DFT results

Cu<sub>2</sub>Li<sub>19</sub>Si<sub>8</sub>Zn<sub>3</sub> (P-4, tetragonal), wavelength: 633, thickness: 10
functional: PBEsol, for the best-conducting or the mean polarisation
energy ħω_pl of the lowest plasma resonance (highest-conductivity or mean polarisation): 1.72 eV